formula, symmetry, case, experiment, functional, elastic Debye temperature [K]
L12 Mn₃Ge, No. 221, -, -, PBEsol, 419.5
PbCoIrMn, No. 216, -, -, PBEsol, 252.5
Pt₅Ir, No. 12, under 16 GPa pressure, -, PBEsol, 314.5
LiI, No. 194, -, "LiI (NaCl structure, Fm-3m): Debye temperature = 177 K (298 K, from elastic constants, from room-temperature elastic constants)", vdW-DF2, 160.4
Mn2Al, I4/mmm, -, -, HSE06, 675.8
Ta3PbC, Cmcm, -, -, PBEsol, 265.0
ScSeF, No. 186, -, -, r2SCAN, 375.6
Rh3PtAl4, Pmmm, -, -, PBEsol, 453.4
ZrFr₂H₆, No. 164, -, -, r2SCAN, 156.9
Al₂Na₂SeS₃, No. 5, -, -, PBEsol, 243.1
ZnMnZr₂, No. 123, -, -, HSE06, 394.6
AlB6As7, R3, -, -, r2SCAN, 628.9
Mg2Cd3SSe4, Imm2, -, -, r2SCAN, 214.1
V₂LiNaS₄, No. 164, -, -, HSE06, 549.4
Au2SnS2Se, Cmc21, -, -, r2SCAN, 119.0
CdAg₇, No. 69, -, -, r2SCAN, 213.4
InCd₂NaS₄, No. 121, -, -, PBEsol, 206.2
MgAc2O4, I4/mmm, -, -, N12, 408.6
GaYN₂, No. 156, -, -, PBEsol, 371.3
BiBaK, No. 189, -, -, r2SCAN, 151.1
SnHgK₂Se₄, No. 121, -, -, r2SCAN, 171.0
InCuPd₂, No. 123, -, -, r2SCAN, 311.7
GaTi₂C, No. 160, -, -, HSE06, 652.0
Ni₅Li, No. 155, -, -, MACE-MPA-0 (machine-learned potential), 435.1
ZnLu₂Ge₂, No. 71, -, -, PBEsol, 275.7
SnCu₂MgTe₄, No. 121, -, -, r2SCAN, 205.0
ordered YTe₀.₅S₀.₅, No. 166, -, -, PET-MAD-S 1.6 (machine-learned potential), 299.3
WZnN₂, No. 194, -, -, r2SCAN, 510.4
CsRbH2, P4/mmm, -, -, AM05, 173.9
Cd2SnO4, Pbam, -, -, PBEsol, 360.6
Sc3S4, Cmmm, -, -, LDA, 526.0
FeLuSi, No. 63, -, -, PET-OMat-S (machine-learned potential), 341.6